With HSE06-D3(BJ)//r2SCAN+rVV10 with a CCSD(T) cluster correction, we obtain for the etch step (*O)SiF3 + HCl(g) → *OH + SiClF3(g) (HCl breaking the last Si-O back bond; once the site has reacted with 2 HF) on (101) face of α-cristobalite SiO2 carrying 4.9 NH2 per nm² (1.63 nm² cell) (remark: not checked against measurements; a better way to the gas may need less; the surface is metastable, as it has a lower form) a desorption energy of the gaseous product of 0.44 eV.

Calculations on calcium-doped Zn0.67Mg0.33O, rocksalt phase, doping level 4.17% of cation sites (stress-free, one quasi-random Zn30Mg16Ca2O48 cell) with r2SCAN+rVV10 yield an effective coordination number of Zn of 6.0, a mean bond length of Zn of 2.132 Å, an effective coordination number of Mg of 6.0, a mean bond length of Mg of 2.106 Å, an effective coordination number of Ca of 6.0 and a mean bond length of Ca of 2.243 Å.